* monoclinic ZrO2 (P21/c), Ru on Zr's site, charge -1, spin 1/2, about C1 symmetry, nucleus: Zr with 7 O at 2.05 to 2.29 Å, 3.33 Å from the atom with the most spin: PBEsol on HSE06 geometries (remark: hardly checked against measurements for such a metal; the isotropic part lacks core polarization) Zr-91 spin-dipolar hyperfine constant A$_{dip}$ (A∥ = A$_{iso}$ + 2A_dip) -0.92 MHz
* gas-phase dissociative electron attachment e⁻ + TeMe(NiPr2) → TeMe⁻ + NiPr2: CCSD(T)//ωB97X-D3(BJ) (remark: not checked against measurements) thermochemical threshold E$_{th}$(0 K) 0.06 eV
* 4H-silicon carbide (P6$_3$mc), (N$_{C}$–S$_{C}$) defect complex, 4H polytype, charge 0, spin 1/2, on the hexagonal site of C and the quasi-cubic site of C, about Cs symmetry, nucleus: Si with 3 C at 1.84 Å and 1 S at 2.33 Å, with the most spin: DFT-HSE06 (remark: probably depends on the cell's size; the isotropic part lacks core polarization) ²⁹Si isotropic hyperfine coupling constant -61.9 MHz, anisotropic ²⁹Si hyperfine constant b (A∥ = a + 2b) -27.4 MHz
* bare (001) surface of monoclinic HfO$_2$, Al atom (in C4H10Al; bonded to 2 C, and to 2 O of the surface) of reacted AlEt3 (split into C4H10Al (on Hf and O) and C2H5 (on Hf)), coverage 0.95 per nm²: PBEsol ΔSCF on r2SCAN+rVV10 geometries (remark: not checked against measurements; the surface is metastable, as it has a lower form; other products may be lower) Al 2p3/2 BE shift vs. Al bonded to 3 C in AlEt3(g) -0.44 eV
* the gas-phase dissociation La(NH2)(NMe2)2 → La(NMe2)2 + NH2: ωB97M-V//ωB97X-D3(BJ) (remark: not checked against measurements) bond dissociation energy at 0 K 4.06 eV
* adsorbed MoH$_2$ + adsorbed H → adsorbed MoH + adsorbed H$_2$ on Si-terminated Mo$_5$Si$_3$(110): optB88-vdW//rev-vdW-DF2 (remark: this method puts whole depositions too far uphill) ΔE$_r$ (each adsorbed species calculated separately) 0.91 eV
* bare AlN(10$\bar{1}$0) surface, ordered monolayer of the phosphonic acid C11H25O4P (R-PO(OH)2 → RPO3H* + H*, R = 11-hydroxyundecyl, H* on a surface anion), 4.32 molecules per nm², 2 per cell: rev-vdW-DF2 (remark: this kind of calculation missed its lab check; such changes were mostly too negative; protons moved, so the layer isn't quite the equation's product; the molecules pull a cation off the surface, and may etch it) change in work function after coating, taken as the vacuum-level step with band bending neglected -0.04 eV
* zinc-blende GaAs (F-43m), Pt on Ga's site, charge 0, spin 3/2, about Td symmetry, nucleus: As with 1 Pt at 2.44 Å and 3 Ga at 2.45 to 2.46 Å, 2.44 Å from the atom with the most spin, mean of 4 alike: DD-PBE0 on HSE06 geometries (remark: the ground state is unsure; the isotropic part lacks core polarization) Fermi contact hyperfine constant of ⁷⁵As 54.1 MHz, b(⁷⁵As) (anisotropic hf term, A∥ = a + 2b) 20.1 MHz
* Ni at the Σ27 (115)[1-10] symmetric tilt grain boundary in fcc Cu, substituting for Cu, 3.01 solute atoms per nm²: r2SCAN + Landauer transport (remark: this method missed its lab check on pure metals' clean boundaries; may depend on the cell's size; the solute hardly binds there; the solute's site lies off the boundary plane; may not be converged; the boundary changed form in its last relaxation) additional specific resistance due to the solute 0.029 fΩ m², area-specific resistance 0.151 fΩ m², mean electron reflectance 14.6 %, area-normalised Landauer conductance, G/A 0.9655 ×10¹⁵ S/m²
* low quartz (silica), (C$_{Si}$–Ge$_{Si}$) defect complex, net spin 1 μB at charge +1 and 0 μB at charge 0: DFT-r2SCAN (remark: one vibration describes it poorly; such values missed their lab check) effective vibrational energy ħΩ of the charge +1 state along the +1/0 configuration coordinate 27 meV, Huang–Rhys factor for lattice relaxation after the charge-state change +1 → 0, evaluated in charge state 0 38, effective vibrational energy ħΩ of the charge 0 state along the +1/0 configuration coordinate 66 meV, emission FWHM at 0 K for electron capture in charge state +1 0.55 eV
* beta-Ga2O3 (C2/m), N on O's site next to Zn on Ga's site, charge +2, at a 4-fold site of Ga and a 3-fold site of O, C1 symmetry: HSE06 at r2SCAN's lattice N-O bond distance at the defect site 1.256 angstrom
* amorphous indium gallium zinc oxide with an atomic ratio of In:Ga:Zn = 5:1:6, O atom (bonded to 1 In and 2 Zn at 1.86 to 2.03 Å), defect-free, quenched sample 5: DFT-r2SCAN (remark: such values missed their lab check; a learned potential made the glass) ¹⁷O NMR quadrupolar coupling parameter C_Q 4.17 MHz, electric field gradient asymmetry parameter 0.57
* bare (0001) surface of α-Al$_2$O$_3$, reaction AlCl3(THF)2* + 3 H* (on O) → Al vacancy holding 3 H + AlCl3(THF)2(g) at a top Al atom (originally bonded to 3 O), 1.37 nm² cell: HSE06-D3(BJ)//r2SCAN+rVV10 (remark: not checked against measurements; a state may be metastable; crowded by its periodic images) etch product desorption energy 3.18 eV
* SiO2 on the polar faces of 4H-SiC, Si atom (bonded to 3 C at 1.86 to 1.97 Å; 1.9 Å from the defect's centre; 6.4 Å into the 4H-SiC from the interface at the C face (000-1) of 4H-SiC) at a C vacancy (charge 0; 6.4 Å into the 4H-SiC from the interface at the Si face (0001) of 4H-SiC) in a stack: PBEsol ΔSCF on HSE06 geometries (remark: atoms' shifts narrowly missed their lab check; one small model of the interface; the frozen core made Si's shifts 12% too large in test molecules) Si 2p binding energy minus its average over interior sites of the 4H-SiC without the defect -0.40 eV, initial-state Si 2p CLS vs. the mean line of the defect-free 4H-SiC interior 0.10 eV, total minus initial-state Si 2p core-level shift, both referenced to the mean line inside defect-free 4H-SiC -0.50 eV
* aqueous reaction of HCl with SnF$_3$-NHSn(OH)$_3$ (a model cluster for the oxidised surface of tin nitride) that breaks the Sn–N bond, 3 further explicit waters, etchant at 1 mol/L, its parts already together, a path on which the metal first binds the new group: ωB97M-V/SMD//B3LYP-D4 (remark: this method missed its lab check; no saddle was found, so a constrained structure stands in for it; includes the metal's uptake of water; the metal may hold too few waters; forms with a further bridge, which can be much lower, were left out) electronic energy change from the isolated reactants to transition state 2 (Sn-N bond dissociation) -194.3 kJ mol⁻¹
* bare MgO(100) surface, ordered monolayer of the alcohol C4H10O (R-OH → RO* + H*, R = butyl, H* on a surface anion), 4.55 molecules per nm², 2 per cell: rev-vdW-DF2 (remark: this kind of calculation missed its lab check; protons moved, so the layer isn't quite the equation's product) SAM thickness (uncoated surface's top atom to molecules' top atom, H atoms excluded) 6.1 angstrom